Calculated properties

The recoil ejection of TiO4 from the surface of initially bare TiN(100), then modified (added O: 8.4 per nm²) (kick along the outward normal to the group TiO4 as a whole with ligands that it shared with its neighbours, which has 1 Ti-N and 4 O-Ti bonds to the surface and whose Ti lies 0.25 Å below the highest atom, 0.71 nm² cell at 0 K, one trajectory after a recoil of 29.64 eV) was studied in r²SCAN molecular dynamics, where its kinetic energy of TiO$_{4}$ along the surface normal at t = 7.59 fs equals 23.86 eV, its kinetic energy of TiO$_{4}$ along the surface normal at t = 16.56 fs equals 16.26 eV, its kinetic energy of TiO$_{4}$ along the surface normal at t = 26.88 fs equals 10.78 eV, its kinetic energy of TiO$_{4}$ along the surface normal at t = 39.61 fs equals 6.30 eV, its kinetic energy of TiO$_{4}$ along the surface normal at t = 58.99 fs equals 3.20 eV and its kinetic energy of TiO$_{4}$ along the surface normal at t = 81.07 fs equals 1.84 eV.